DFT results

Task: estimate the DFT (PBEsol) result for In4RhCu (I422, #97).
Answer: volume 19 Å³ per atom

Task: estimate the vdW-DF2 result for GeZr4S3Se7 (P3m1, #156).
Answer: volume 27 Å³ per atom

Q: What does DFT (r2SCAN) give for Ba2LaVO6 (Fm-3m, #225)?
A: The volume is 15 Å³ per atom.

Task: estimate the PET-OMat-S (machine-learned potential) result for Sc3Rh3FeCo2Cd3 (Imm2, #44).
Answer: volume 16 Å³ per atom

Q: What does DFT (r2SCAN) give for B3 beryllium telluride?
A: The volume is 23 Å³ per atom.

Task: estimate the revTPSS result for Al4SnSb (P4/mmm, #123).
Answer: volume 23 Å³ per atom

Q: What does DFT (r2SCAN) give for Ru2RhAl (P2/m, #10)?
A: The volume is 14 Å³ per atom.

Task: estimate the DFT (r2SCAN) result for LaBiRuAlO6 (R3, #146) (at 6 GPa).
Answer: volume 11 Å³ per atom